First-principles data

restructured pre-fluorinated rutile TiO2(110) carrying terminal and bridge-bonded F, following adsorption of 5.2 HF molecules per nm², surface unit cell of 1.15 nm² | r2SCAN+rVV10 (remark: a rebuilt layer, which a real surface needn't reach; from a provisional projection; sensitive to the slab's thickness) | pre-modification ⟨ICOHP(O–Ti)⟩ over unbroken backbonds of outward-displaced surface O coordinated by 2 added H: -3.54 eV | mean ICOHP after surface treatment for the intact oxygen–titanium back bonds of a lifted surface O attached to 2 added H: -2.77 eV